an antiparallel bilayer of H-WTe2 on ZrS2 in AbC AcA stacking, sites lettered from the bottom, anions in capitals, strained to a common lattice | rev-vdW-DF2 (remark: not checked against measurements; rough, as the gap is nearly or fully closed) | VB edge position relative to E_vac on the upper side -4.980 eV | conduction band edge Ec relative to the vacuum level on the upper side -5.060 eV
ML PtS2 atop polar ML CuBiP2S6, √3×√3 on 1×1, 30° twist, polar layer lattice-matched by strain, its polarization P directed toward PtS2, contact at its Cu-side surface | r2SCAN+rVV10 (remark: not checked against measurements) | valence band maximum relative to the vacuum above (at 0.47 of the way from Γ to M in the supercell's folded zone) -6.074 eV | fraction of the VBM state localized on layer 1 from the bottom 89 % | fraction of the VBM state localized on layer 2 from the bottom 11 % | conduction band minimum relative to the vacuum above (at 0.72 of the way from Γ to K in the supercell's folded zone) -4.626 eV | wavefunction weight on layer 1 from the bottom at the conduction band edge Ec 4 % | wavefunction weight on layer 2 from the bottom at the conduction band edge Ec 96 %